First-principles data

- Ca2Cu3Zn8Al6 (R-3m): DFT-r2SCAN formation energy per atom -0.25 eV atom⁻¹
- ZrTeSe (P3m1, #156): r2SCAN+D4 formation energy per atom -1.32 eV atom⁻¹
- scandium niobium telluride ScNb₄Te₄ (I4/m, #87): r2SCAN+rVV10 formation energy per atom -0.52 eV atom⁻¹
- GaBa₂LiP₂H₂ (P4̄m2, #115): DFT-r2SCAN formation energy per atom -0.86 eV atom⁻¹